Computed values

| Compound | Space group | Method | ΔHf [eV per atom] |
|---|---|---|---|
| Ba2O8Ti3 | C2/m | SevenNet-l3i5 (machine-learned potential) | -3.04 |
| AlGa4InNi6 | I4/mmm | DFT-HSE06 | -0.43 |
| AsSeZr | Immm | DFT-r2SCAN | -1.29 |
| C2Hf3MoSi2 | P3m1 | PET-OMat-S (machine-learned potential) | -0.67 |
| Al4NPSb2 | P-4m2 | DFT (LDA) | -0.32 |
| In2N4SnZn | I-4 | DFT-r2SCAN | -0.08 |
| MoRh2Zn | P4/mmm | DFT-HSE06 | -0.40 |
| AgAu2Sn | P4/mmm | PET-OMat-S (machine-learned potential) | -0.10 |